PBEsol on r2SCAN geometries gives an added Sr atom in a-La2O3 (net charge +2, mean of the cells) (remark: not checked against measurements; a learned potential made the glass; a saddle is unconfirmed; the glass settles at the lowest site, which raises the barrier) a migration energy barrier to a distance of 10 Å, referenced to the lowest site of 6.13 eV.
rev-vdW-DF2 predicts that H2O(ads) on PF3-precovered Mo(110) with a PF3 areal density of 3.6 × 10^14 cm⁻² (slab cell with a surface area of 1.12 nm²) (remark: this method missed its lab check on clean surfaces) has an adsorbate binding energy (negative = attractive) of -1.05 eV and an adsorption energy difference from the bare surface (positive if weaker) of -0.37 eV.
r2SCAN + T-matrix and Boltzmann transport predicts that La on B's site in zinc-blende BP (F-43m) (charge +1, 1 unpaired electron, La relaxed off the site, no free-carrier scattering) (remark: this method missed its lab check on dopants that give free carriers; leaves out scattering by the defect's spin or reorientation; rough, as its electronic state depends on the k-points; rough, as an atom is too loosely held to be harmonic) has a defect concentration for a 10% reduction in lattice thermal conductivity at 300 K of 1.2e+18 per cm³ and a defect concentration for a 50% reduction in lattice thermal conductivity at 300 K of 1.7e+19 per cm³.
rev-vdW-DF2//r2SCAN+rVV10 gives MeOH adsorbed on GaAs(100)-(2×2), ending in As-S pairs (molecular adsorption, coverage 0.78 nm⁻²) (remark: not checked against measurements) an electronic adsorption energy ΔE_ads, exothermic negative of -0.51 eV.
r²SCAN predicts that Ti_{Ga}-C_{O} in β-gallium oxide (charge -1, on the O site with 4 Ga at 1.87 to 2.07 Å and the Ga site with 6 O at 1.94 to 2.07 Å, atom: Ti with 5 O at 1.91 to 2.22 Å and 1 C at 1.93 Å, part of the defect) has a QTAIM atomic charge of Ti in the ground state of 2.16 e.
PBEsol on rescaled r2SCAN geometries gives a self-supporting film (orientation (01-11), thickness 0.7 nm) of trigonal Ta2N (ditantalum nitride) (#164) (atomic layers: 9, termination: Ta on N (both surfaces), as-cut outer layer spacing: 0.18 Å) a density of states at the Fermi level of 0.472 states/(eV atom).
HSE06 gives C on O's site next to La on Hf's site in monoclinic HfO2 (P21/c) (on the O site with 3 Hf neighbours at a mean 2.08 Å, net spin 1 μB at charge +2 and 2 μB at charge +1, in a metastable form at charge +1) (remark: it has rearranged away from the named sites; one charge is never the lowest (negative U); such energies were too low in their lab check) a vertical transition energy for radiative electron capture, initial charge state +2 of 0.66 eV and a vertical photoionization energy for electron emission from charge state +1 of 2.77 eV.
HSE06 (partly with r2SCAN force constants) + T-matrix gives the point defect Ti_{Al} in AlN (aluminum nitride) (uncharged, spin magnetic moment 1 μ_B) (remark: not checked against measurements; leaves out scattering by the defect's spin or reorientation) a lowest resonant phonon-scattering frequency, sharp or broad, from the scattering phase shifts of 4.3 THz.
r2SCAN on HSE06 geometries gives the point defect Os_{Zn} in ZnO (zinc oxide) (charge +1, spin 3/2, about Cs symmetry, nucleus: Zn with 4 O at 1.95 to 1.97 Å, 3.53 Å from the atom with the most spin, mean of 2 alike) (remark: the ground state is unsure; the isotropic part lacks core polarization) a ⁶⁷Zn isotropic hyperfine interaction A_iso of 4.44 MHz and a b(⁶⁷Zn) (hyperfine convention A∥ = a + 2b) of 0.27 MHz.
HSE06 on r2SCAN geometries gives Ta_Si at the C-core 90° Shockley partial in the basal plane of hexagonal SiC (silicon carbide) (#186) (4H polytype, Burgers vector 1/3⟨1-100⟩, line along ⟨11-20⟩, glide plane (0001), core structure: glide set, with the double-period reconstruction, one defect per 12.3 Å of line) (remark: not checked against measurements) an equilibrium charge state q at the dislocation core for E_F = E_VBM + E_g/2 of -1 e, a most stable charge state in the bulk with the Fermi level at mid-gap of 1 e, a charge transition level ε(+1/-1) at the dislocation core, relative to the bulk VBM of 1.56 eV, a charge transition level ε(+1/0) in the bulk, relative to the VBM of 2.51 eV and a charge transition level ε(0/-1) in the bulk, relative to the VBM of 3.13 eV.
r2SCAN-D4/SMD//B3LYP-D4 predicts that peracetic acid oxidation of the Si–C bond of the low-k organosilicate model cluster Si(OH)2F–CH3 in water (with 3 extra water molecules treated explicitly, 1 mol L⁻¹ etchant, oxidation via a multistep mechanism) (remark: this method missed its lab check; B3LYP-D4 and ωB97M-V disagree, so the saddle may be misplaced) has a ΔG‡ at 25 °C (maximum rise in G from the reactants or any prior minimum) of 85.0 kJ/mol and a decadic logarithm of the Eyring–Polanyi rate per bond in s⁻¹ at 25 °C with etchant at 1 mol dm⁻³ of -2.1.
DD-PBE0 on r2SCAN geometries gives one excess Sn atom in hydrogenated a-Si with 10% H (E_F = E_CBM − E_g/2) (remark: not checked against measurements; a learned potential made the glass; no lower charge was tried) an energetically favoured charge state of 0.00 e.